## Ti<sub>2</sub>CN (P4/mmm), under 2 GPa
GGA-PBE results
density of states N(E) averaged over approximately E<sub>F</sub> ± 0.2 eV: 0.307 states/eV per atom
average electron speed at the Fermi level: 6.114 10⁵ m/s